First-principles data

According to transition-state theory on r²SCAN+rVV10, the reaction Rh(acac)3 → Rh(acac)2* + acac* (Rh(acac)3 = tris(acetylacetonato)rhodium) on bare (0001) face of ruthenium (10 Pa gas pressure, 1.57 nm² cell) (remark: this method missed its lab check on sticking probabilities; crowded by its periodic images; from a constrained structure, not a true saddle; the adsorbed molecule has a nearly broken bond; with estimated vibrations) has a base-10 logarithm of the Arrhenius A factor for reaction from the adsorbed precursor state in s⁻¹ at 250 °C of 12.9 and a lg(k/s⁻¹) for the reaction starting from the adsorbed state, 250 °C of 2.8. According to transition-state theory on r²SCAN+rVV10, the reaction Hf(MeCp)2Me2 → Hf(MeCp)Me2* + MeCp* (Hf(MeCp)2Me2 = dimethylbis(methylcyclopentadienyl)hafnium) at a full inhibitor layer of bis(dimethylamino)dimethylsilane (bound by SiMe2(NMe2)2 → SiC4H12N* + C2H6N*; 1.3 per nm²) on bare W(110) (1.48 nm² cell, gas at 10 Pa) (remark: not checked against measurements; from a constrained structure, not a true saddle; the inhibitors move aside, over an unknown barrier; with estimated vibrations) has a base-10 logarithm of the Arrhenius A factor for reaction from the adsorbed precursor state in s⁻¹ at 250 °C of 11.3 and a lg(k/s⁻¹) for the reaction starting from the adsorbed state, 250 °C of -30.0.